First-principles data

According to r2SCAN+rVV10, XeF2 adsorbed on silicon (100)-(2×1) terminated with one Cl per dimer atom (coverage 0.85 per nm², reacted: split into Xe (unbound) and 2 × F (on Si), 2 Xe-F bonds opened) (remark: not checked against measurements; other products may be lower) has an E_ads for reactive adsorption from the gas phase (negative if exothermic) of -6.37 eV. According to HSE06-D3//r2SCAN+rVV10, 1,3-dimethylimidazol-2-ylidene adsorbed on amorphous SiO2 with 2.1 OSiMe3 and 2.1 OH per nm² (coverage 0.69 per nm², reacted: C5H9N2 (with H from the surface, unbound)) (remark: not checked against measurements; one small patch, and a learned potential made the glass; the surface is metastable, as it has a lower form; other products may be lower) has an E_ads for reactive adsorption from the gas phase (negative if exothermic) of -1.60 eV.